Simulation summary

We ran LDA, by the generalised Bloch theorem on SrMnGe [Amm2] and found that its spin-spiral stabilisation energy relative to the most stable collinear order (generalised Bloch theorem) is 0.0 meV per magnetic atom.